Calculated properties

* CH2CHCCH adsorbed on Ru(10-11): rev-vdW-DF2 shortest bond from adsorbate C to surface Ru 2.05 Å, longest C-H bond length within the adsorbate 1.14 Å, longest C-C bond length within the adsorbate 1.46 Å